{"formula": "Sc3InSe6", "sg": "#146", "xc": "r2SCAN", "calculated smallest direct gap [eV]": 1.70}
{"formula": "CdBe2Se3", "sg": "#43", "xc": "HSE06", "calculated smallest direct gap [eV]": 3.39}
{"formula": "K3TbCl6", "sg": "#14", "xc": "HSE06", "remark": "4f levels left out", "calculated smallest direct gap [eV]": 6.87}
{"formula": "CuIn3P2Te2", "sg": "#115", "xc": "r2SCANh", "calculated smallest direct gap [eV]": 0.82, "calculated band-gap energy (incl. SOC) [eV]": 0.68, "density [g/cm^3]": 5.42, "energy relative to competing phases [meV atom⁻¹]": 13}